Computed values

orthorhombic GePtTe (space group Pca2$_1$, orthorhombic) (temperature: 300, bands: hse06, doping: 19) was studied in Boltzmann transport with scattering in proportion to the density of states (r²SCAN's bands fitted to HSE06's, with spin-orbit coupling), where its thermopower at n = 10¹⁹ cm⁻³ and T = 300 K with a scattering rate proportional to the density of states equals -136 μV/K and its Seebeck coefficient at room temperature and a hole concentration of 10¹⁹ cm⁻³ (scattering rate proportional to the DOS) equals 130 μV/K. Within Boltzmann transport with scattering in proportion to the density of states (r²SCAN's bands fitted to HSE06's, with spin-orbit coupling), tetragonal LiNaSbTl (space group P4/nmm, tetragonal) (temperature: 300, bands: hse06, doping: 19) is found to have a thermopower at n = 10¹⁹ cm⁻³ and T = 300 K with a scattering rate proportional to the density of states of -103 μV/K and a Seebeck coefficient at room temperature and a hole concentration of 10¹⁹ cm⁻³ (scattering rate proportional to the DOS) of 262 μV/K. Mg5ZnSb4 (space group P3m1) (temperature: 300, bands: hse06, doping: 19) was studied in Boltzmann transport with scattering in proportion to the density of states (r²SCAN's bands fitted to HSE06's, with spin-orbit coupling), where its thermopower at n = 10¹⁹ cm⁻³ and T = 300 K with a scattering rate proportional to the density of states equals -200 μV/K and its Seebeck coefficient at room temperature and a hole concentration of 10¹⁹ cm⁻³ (scattering rate proportional to the DOS) equals 124 μV/K. KTl3Cu4O4 (space group Cm) (temperature: 300, bands: hse06, doping: 19) was studied in Boltzmann transport with scattering in proportion to the density of states (r²SCAN's bands fitted to HSE06's, with spin-orbit coupling), where its thermopower at n = 10¹⁹ cm⁻³ and T = 300 K with a scattering rate proportional to the density of states equals -175 μV/K and its Seebeck coefficient at room temperature and a hole concentration of 10¹⁹ cm⁻³ (scattering rate proportional to the DOS) equals 316 μV/K.